First-principles data

Compound	Symmetry	Case	Method	Remark	Result
the gas-phase ion-pair formation e⁻ + GeHMeCl2 → GeHCl2⁻ + CH3⁺ + e⁻	-	-	ωB97M-V//ωB97X-D3(BJ)	not checked against measurements	Eth (thermochemical, 0 K) 10.06 eV
amorphous InGaZnO4 generated with a cooling rate of 3 K/ps	-	O atom (bonded to 2 In and 1 Zn; 3.02 Å from the defect) at interstitial H (charge +1; as a hydroxyl; nearest metals Ga at 2.5 Å, Ga at 2.6 Å, In at 2.6 Å, In at 2.7 Å and In at 2.7 Å)	DFT (r2SCAN)	such values missed their lab check; a learned potential made the glass	C_Q(¹⁷O) 4.38 MHz; EFG asymmetry parameter η 0.45
Co(iPr-amd)2 adsorbed on Co/Si-terminated CoSi(100)	-	iPr-amd: N,N'-diisopropylacetamidinate	rev-vdW-DF2	close to its periodic image, so may depend on the cell's size	closest Co(ads)–Si(surf) contact 2.24 Å; nearest-neighbor distance from adsorbate Co to surface Co 2.49 Å; closest N(ads)–Si(surf) contact 1.88 Å; closest N(ads)–Co(surf) contact 1.99 Å; longest carbon-carbon bond length in the adsorbate 1.54 Å; maximum C–N bond distance in the adsorbate 1.51 Å
three-step thermal Mo ALD on Mo(110) (molybdocene dihydride, then NH3, then H2)	-	doses: 10 Pa for 2 s then 100 Pa for 10 s then 100 Pa for 10 s, with 5 s purges	a mean-field microkinetic model on optB88-vdW//rev-vdW-DF2 (worse than guessing on published processes)	this model missed its lab check; the model has no sink for the precursor's carbon, so any that stays limits growth; no growth of Mo, with solid MoC favoured; that may be false, as this functional puts deposition too far uphill	net Mo GPC at 200 °C 0.00 atoms/nm²
gas-phase addition Ta((CH3)3CN)(N(CH3)2)3 + H2 → TaH((CH3)3CNH)(N(CH3)2)3	-	-	r2SCAN-D4//ωB97X-D3(BJ)	not checked against measurements	ΔHr(T = 298 K) 16.9 kJ mol⁻¹
a-TiO2 with an OH site density of 4.1 sites/nm²	-	reaction [C4H10O3P]H* + Hf(NMe2)4 → [C4H10O3P]Hf(NMe2)3* + HNMe2 (Hf(NMe2)4 = tetrakis(dimethylamido)hafnium) at a full inhibitor layer of butylphosphonic acid (bound by BuPO3H2 + OH* → PC4H10O3* + H2O; 3.4 per nm²), 1.46 nm² cell	r2SCAN+rVV10	not checked against measurements; from a constrained structure, not a true saddle; one patch of a glass that a learned potential made	ETS relative to the separated reactants -1.13 eV
elementary step SiH2* + * → SiH* + H* on CoSi2(111) with Si termination	-	-	rev-vdW-DF2	this method missed its lab check	transition-state energy relative to the adsorbed reactant 0.90 eV
first transition state in the aqueous cleavage of the Ti-O bond of Ti(OH)3-OTi(OH)3 (a cluster model of TiO2) by H2O2 (keeping its O-O bond)	-	3 further explicit waters, etchant at 1 mol/L, a path on which the metal first binds the new group; at this point: Ti-O forms	B3LYP-D4/C-PCM	-	length of the Ti–O bond to the leaving group 1.810 Å; abs(ν_imag) 76 1/cm; length of the partially formed Ti-O bond 3.050 Å; angle between the incoming and leaving groups at the reaction center 75 °
single rhodium adatom on suspended monolayer PtS2 (1T polytype) without defects	-	-	rev-vdW-DF2 on r2SCAN+rVV10 geometries	the same calculation in r2SCAN+rVV10 missed its lab check; may not be converged	saddle-point energy for permeation relative to the free atom -1.28 eV
gas-phase oxidative addition Ir(C2H4)Cp + HI → IrH(C2H4)CpI	-	-	CCSD(T)//ωB97X-D3(BJ)	the same calculation in ωB97M-V missed its lab check on transition metals' reaction enthalpies	ΔHr(T = 298 K) -239.8 kJ mol⁻¹
interstitial H near the Si4O5N2/Si(001) interface	-	0.1 Å into the Si from interface 1, bonded to 1 N at charge +1, bonded to 1 Si at charge -1	TASK	one site in one model; the same calculation in HSE06 missed its lab check	thermodynamic charge-state transition energy (+1/-1) from the top of the silicon valence band 0.66 eV
Ir(acac)(CO)2 adsorbed on Ir(111) precovered with 1.2 acac per nm²	-	1.61 nm² cell, acac: acetylacetonate	rev-vdW-DF2	-	nearest-neighbor distance from adsorbate Ir to surface Ir 2.58 Å; closest C(ads)–Ir(surf) contact 1.95 Å; longest carbon-carbon bond length in the adsorbate 1.50 Å; Ir-O bond length of the adsorbed species 2.05 Å; maximum C–O bond distance in the adsorbate 1.29 Å; Ir-C bond length of the adsorbed species 2.06 Å
hexagonal La2O3	P-3m1	interstitial K	DFT (r2SCAN)	a lower state may be missing	no. of unpaired electrons for defect charge +1 0.0; no. of unpaired electrons for defect charge 0 1; K local moment for q = 0 (PAW sphere) 0.00 μ_B
loss of S⁻ from gaseous SnS⁻ leaving a neutral Sn atom	-	-	ωB97M-V//ωB97X-D3(BJ)	not checked against measurements; an atom's spin-orbit lowering may be too small	0 K dissociation energy 3.61 eV
freestanding HfO2 membrane with (101) faces and 5 cation layers, derived from the polar oIII polymorph (Pca2_1)	-	polar axis c, bare	r2SCAN+rVV10	not checked against measurements	total energy of the corresponding bulk phase relative to the bulk m-phase (P21/c) 44.8 meV per cation
SiC	P63mc, hexagonal	slip by 1/3[2-1-10] on (0001), 4H polytype, in the shuffle set, with 10×10²⁰ free holes per cm³	LDA on r2SCAN geometries	not checked against measurements	unstable SFE with out-of-plane relaxation only 3929 mJ/m²
amorphous In-Ga-Zn oxide (In:Ga:Zn = 1:3:2)	-	Ga atom (bonded to 4 O; 2.98 Å from the defect) at interstitial H (charge -1; as a hydroxyl; nearest metals Zn at 2.4 Å, In at 2.7 Å, Ga at 2.7 Å, Zn at 2.7 Å and In at 2.8 Å)	DFT (r2SCAN)	not checked against measurements; a learned potential made the glass; metals trap two of the electrons, and in HSE06 such forms are almost never as stable as charge +1; includes a lasting rearrangement of the glass; without the cell's charged background, about 0.2 eV higher per unit of positive charge; with the core hole its sign may differ	Ga 1s BE shift (initial state only) vs. mean Ga BE of the defect-free film -0.31 eV; initial-state Ga 1s core-level binding energy shift relative to the same atom in the defect-free structure -0.10 eV
AlH(N(CH3)2)* → Al(N(CH3)2)* + H* on the Al/Ir-terminated IrAl(110) surface	-	-	RPBE//rev-vdW-DF2	a bond is so stretched that an adsorbate may be little more than its pieces	transition-state energy relative to the adsorbed reactant 0.15 eV
initially bare amorphous Al2O3, after adsorbing 14.4 HF per nm²	-	1.11 nm² cell	rev-vdW-DF2//r2SCAN+rVV10	a rebuilt layer, which a real surface needn't reach; one patch of a glass that a learned potential made; the slab may be too thin	shift of the vacuum level from the unmodified surface, relative to the potential deep in the slab -0.10 eV
amorphous In-Zn oxide (In:Zn = 2:1)	-	O atom (neighbours Zn at 1.99 Å (which has 4 O), Zn at 2.00 Å (4 O), In at 2.06 Å (5 O), In at 2.12 Å (5 O); 2.47 Å from the defect) at an O vacancy holding two H (charge +1; as two H on metals; the missing O was bonded to 3 In and 1 Zn; nearest metals In at 2.2 Å, In at 2.2 Å, In at 2.5 Å, Zn at 2.6 Å and In at 3.3 Å)	HSE06 on r2SCAN geometries	a learned potential made the glass; the structure isn't a minimum in HSE06; this form is never the stable one in HSE06	site-projected s spin magnetisation (PAW sphere) 0.004 electrons; p component of the local spin magnetization in the PAW sphere 0.098 electrons
bixbyite In2O3	Ia-3	interstitial O next to interstitial O, charge 0, atom: In with 7 O at 2.16 to 2.22 Å, 2.2 Å from the defect	PBEsol ΔSCF on r2SCAN geometries	such values missed their lab check, which had only other elements	In 3d binding energy shift with respect to the corresponding site in the pristine bulk -0.04 eV; In 3d core-level binding energy shift relative to the average over In sites in the perfect crystal -0.03 eV
one added water molecule (whole or as two hydroxyls) in amorphous In-Ga-Zn oxide (In:Ga:Zn = 4:1:1)	-	Fermi level at the conduction band minimum, against water vapour	HSE06 (relaxed in HSE06)	a learned potential made the glass; not checked against measurements, and a related check on crystals missed; without dispersion	standard deviation over sites beside voids of the formation energy (charge 0, as two hydroxyls) 0.43 eV; standard deviation over sites beside voids of the formation energy (charge 0, as a whole molecule) 0.28 eV
a free-standing (001) film of 6 cation layers cut from polar orthorhombic (Pca21) Hf0.5Zr0.5O2	-	polar axis c, Hf and Zr in alternate planes, with 2 HCl taken up on each face per 26 Å² cell, faces named by its polarization as cut	one-shot HSE06 on r2SCAN+rVV10 orbitals and geometries	not checked against measurements	total energy of the corresponding bulk phase relative to the bulk m-phase (P21/c) 66.7 meV per cation
dmpd adsorbed on Ru(10-11)	-	dmpd: 2,4-dimethylpentadienyl	rev-vdW-DF2	this method missed its lab check	formation energy ΔEf with respect to gaseous CH4 and H2 3.70 eV
Si(111), with one H on each top Si atom, after adsorbing 3.5 H per nm²	-	reaction 1/2 H2(g) → H(surface), 1.15 nm² cell	HSE06//r2SCAN+rVV10	r2SCAN+rVV10 missed its lab check on metals; a rebuilt layer, which a real surface needn't reach	average reaction energy from zero to this coverage 0.27 eV; ΔEr averaged over the coverage interval starting at 1.7 nm⁻² and ending at this coverage 0.24 eV
ZnSe	F-43m	Sc on Zn's site at the intrinsic stacking fault on (111), charge +1	DFT (r2SCAN)	-	net atomic charge of Sc from Bader analysis, site nearest the fault plane 1.79 e; d_min(Sc–X) at the site nearest the fault plane, X = any neighboring atom 2.565 Å; Q_Bader(Sc), far from the fault 1.78 e; distance between Sc and its closest neighboring atom, far from the fault 2.564 Å
Cl-transfer step from adsorbed Al(CH3)Cl2 to the Rh(111) surface, Al(CH3)Cl2* → Al(CH3)Cl* + Cl*	-	-	r2SCAN+rVV10//rev-vdW-DF2	the same calculation in rev-vdW-DF2 missed its lab check; the slab's lower magnetic state isn't used	transition-state energy relative to the adsorbed reactant 0.06 eV; apparent activation energy relative to the gas-phase reactant -2.38 eV
gaseous GaF2(OCH3)	-	-	ωB97M-V//r2SCAN+rVV10	only r2SCAN+rVV10 has a lab check's verdict	dimerization energy per dimer, negative if bound -2.49 eV
amorphous Ga2O3	-	Ga atom (bonded to 6 O; 3.83 Å from the defect) at an O vacancy (charge +2; the missing O was bonded to 4 Ga; nearest metals Ga at 2.1 Å, Ga at 2.2 Å, Ga at 2.3 Å, Ga at 2.4 Å and Ga at 3.3 Å)	HSE06 on r2SCAN geometries	such values missed their lab check; a learned potential made the glass	⁷¹Ga quadrupole coupling constant (C_Q) -15.2 MHz
metal-insulator-metal structure with Ru(0001) electrodes and an amorphous Al2O3 dielectric	-	O atom (bonded to 1 Al at 1.75 Å and 3 Ru at 2.07 to 2.23 Å; 1.5 Å outside the electrode's outer plane) in a stack	r2SCAN ΔSCF	atoms' shifts narrowly missed their lab check; one small model of the interface; the stack has a lower, rebuilt form; the oxide's binding energies are probably too high	oxygen 1s photoelectron binding energy Eb below the Fermi level, calibrated to one experimental reference line 530.49 eV
rutile GeO2	P42/mnm, tetragonal	Ge-site B, in the growth that favours it most, with chemical potentials relative to the elements of -4.7 eV for B and -3.25 eV for Ge	r2SCAN with HSE06 band edges	not checked against measurements	formation energy in the +3 charge state with the Fermi level at the valence band maximum 1.96 eV; formation energy in the +2 charge state with the Fermi level at the valence band maximum 2.31 eV; formation energy in the -1 charge state with the Fermi level at the valence band maximum 5.25 eV; formation energy for EF in the middle of the band gap 3.37 eV
substitutional nitrogen (N_O) near the interface in an amorphous HfO2-on-InGaZn4O7 stack, both layers amorphous	-	2.7 Å into the amorphous InGaZn4O7 from interface 1	HISS	one site in one model; the glass itself may hold the carrier; the same calculation in HSE06 missed its lab check	thermodynamic transition level ε(0/-1) relative to the valence band maximum of amorphous InGaZn4O7 2.60 eV